Simulation summary

SevenNet-l3i5 (machine-learned potential) gives the neutral Cd vacancy (VCd) in BaCdAlSi2 in P3m1 (30-atom supercell, referenced to the pure elements) an E_form of 0.06 eV.

PBE+D3 predicts that neutral antisite Bi on the Sb sublattice (BiSb) (site 1 of 3) in BiSb3Se2Te4 in P1 (30-atom supercell, referenced to the pure elements) (remark: doubtful: it includes the strain energy of another functional's geometry) has an E_form of -0.24 eV.